The (102) surface of SrZnPF (P4/nmm) (ending in ZnF over SrP, from the bulk band edges) was studied in DFT (r2SCAN), where its electron affinity equals 2.62 eV.
A (011̄2) slab of Ca₉Sn₃O₂ (P3̄m1, #164) (terminated by half a layer of Ca over Ca₃Sn₃O₂, from the bulk band edges) was studied in hybrid DFT (HSE06), where its electron affinity equals 1.61 eV.